Computed values

Calculations on a neutral tellurium antisite on the tin site in a sheet of Sn2TeSe6 (27-atom cell) with HLE17 yield an IP of 7.1 eV. Calculations on a bromine dopant on a selenium site in a sheet of NbWS3Se (1 in 6) with r2SCAN-L (remark: doubtful) yield an electron work function of 5.8 eV. Calculations on Au substituting for Ru (site 2 of 3) in La2Ru5Si4 [Fmmm] (5% Au) with HSE12s yield a DOS within ~0.4 eV of E_F of 0.240 states/eV per atom. With HSE, we obtain for a neutral Ca interstitial in CaRuO4 [I41] (24-atom cell) a calculated largest spacing between adjacent energy levels near the Fermi level of 0.861 eV, a calculated HOMO-LUMO energy gap ΔE_HL of 0.000 eV, a net spin magnetization integrated over the cell of 2 Bohr magnetons and a maximum site-projected spin moment of 0.929 Bohr magnetons. Calculations on the (100) surface of HfTiCu3 [P4/nmm] (9.5 Å film) with r2SCAN+SOC (remark: doubtful: it includes the strain energy of another functional's geometry) yield a specific surface energy of 2.2 J m-2. With r²SCAN, we obtain for the (010) surface of Cu2HgGeS3Te [Cm] (11.9 Å film) a specific surface energy of 0.4 J m-2. With optPBE-vdW, we obtain for a neutral silicon antisite on the carbon site (site 4 of 6) in ordered Ge2.5Si1.5C3 [#1] (28-atom cell, from the pure elements) (remark: doubtful: it includes the strain energy of another functional's geometry) an E_form of 1.9 eV. Calculations on an ultrathin sheet of Hf2ZrS2Se4 [#12] (1 layer) with GLLB-SC (remark: doubtful) yield an electron effective mass of 0.40 mₑ. With HSE12, we obtain for a (11-20) slab of RbLiSnF6 [#149] (10.8 Å film) a calculated energy band gap of 5.1 eV. With BEEF-vdW, we obtain for a (100) slab of Fe4Pt3Pd2 [#12] (8.0 Å film) (remark: doubtful) a spin polarization ratio near the Fermi energy of -72.26 %. Calculations on a cadmium dopant on a gallium site in ScAuGa [#187] (1 in 12) with HSE (remark: doubtful) yield a substitution energy E_sub of 1.1 eV. Calculations on ordered In0.2Ga0.8P0.2As0.8 [#44] with r²SCAN yield a V/N of 23 Å3/atom. Calculations on a niobium dopant on a tellurium site in AuCuTeSe3 [#11] (1 in 4) with GGA-PBEsol yield a substitution energy E_sub of 1.8 eV. Calculations on an ultrathin sheet of TeO3 [#12] (1 layer) with HSE06+D3 yield an E_vac − E_CBM of 6.0 eV. Calculations on a neutral Cu-on-Sc antisite (9-fold site) in Sc2Cu2Si3 [P21/m] (28-atom cell, from the pure elements) with GGA-PBEsol yield an E_form of 3.4 eV. Calculations on NiCuZnAl [#99] with r2SCAN+rVV10 yield a ΔE_f of -0.3 eV per atom.